compound  symmetry  case  method  remark  result
cubic nickel  Fm-3m  under (111)[-1-12] shear, all other stress components relaxed  PBEsol  past the first instability in PBEsol  stiffness of the softest long-wavelength acoustic wave (at 17.5% shear strain) -5.7 GPa; stiffness of the softest long-wavelength acoustic wave (at 21% shear strain) -20.0 GPa
tetragonal tantalum trialuminide  I4/mmm  D0₂₂, isotropic in-plane tension of (100), free to relax along the normal  r²SCAN  past the first instability in r2SCAN  stiffness of the softest long-wavelength acoustic wave (at 9% biaxial strain) 18.4 GPa
cubic trimolybdenum silicide  Pm-3n  structure type Cr3Si, shear plane (011), shear direction [100], other σij = 0  r²SCAN  -  stiffness of the softest long-wavelength acoustic wave (at 17.5% shear strain) 73.0 GPa; stiffness of the softest long-wavelength acoustic wave (at 24.5% shear strain) 31.6 GPa
Ru  Fm-3m  in uniaxial strain normal to (111), lateral lattice held  r²SCAN  run without spin, though a magnetic state lies lower at the highest stress; past the first instability in r2SCAN  stiffness of the softest long-wavelength acoustic wave (at 6% tensile strain) 89.5 GPa; stiffness of the softest long-wavelength acoustic wave (at 9% tensile strain) 68.7 GPa; stiffness of the softest long-wavelength acoustic wave (at 15% tensile strain) 45.6 GPa
cubic CuZn  Pm-3m  under (112)[-1-11] shear, all other stress components relaxed  r²SCAN  -  stiffness of the softest long-wavelength acoustic wave (at 5.2% shear strain) 7.7 GPa
cubic aluminium arsenide  F-43m  under uniaxial compression along [100], all other stress components relaxed  r²SCAN  -  stiffness of the softest long-wavelength acoustic wave (at 24% compressive strain) 7.3 GPa
rhombohedral lithium metaniobate  R3c  LiNbO3 structure, under uniaxial compressive stress along [0001]  r²SCAN  past the first instability in r2SCAN  stiffness of the softest long-wavelength acoustic wave (at 16% compressive strain) -1.2 GPa
cubic gallium(III) antimonide  F-43m  under equibiaxial tensile strain in the (110) plane, relaxed along the normal  r²SCAN  -  stiffness of the softest long-wavelength acoustic wave (at 14% biaxial strain) 8.7 GPa
hexagonal cobalt metal  P63/mmc  under (11-22)[11-2-3] shear, all other stress components relaxed  PBEsol  -  stiffness of the softest long-wavelength acoustic wave (at 10.5% shear strain) 20.0 GPa
cubic cadmium(II) telluride  F-43m  under equibiaxial tensile strain in the (100) plane, relaxed along the normal  r²SCAN  -  stiffness of the softest long-wavelength acoustic wave (at 16% biaxial strain) 5.4 GPa
cubic ruthenium monosilicide  Pm-3m  uniaxial tension along [100] superimposed on a constant hydrostatic tensile stress of 2 GPa, other stress components relaxed, stress and strain relative to the hydrostatic state  r²SCAN  -  stiffness of the softest long-wavelength acoustic wave (at 5% tensile strain) 52.0 GPa; stiffness of the softest long-wavelength acoustic wave (at 7.5% tensile strain) 38.0 GPa
cubic zirconium(III) nitride  Fm-3m  under uniaxial tension along [111], all other stress components relaxed  r²SCAN  -  stiffness of the softest long-wavelength acoustic wave (at 15% tensile strain) 61.8 GPa; stiffness of the softest long-wavelength acoustic wave (at 17.5% tensile strain) 37.8 GPa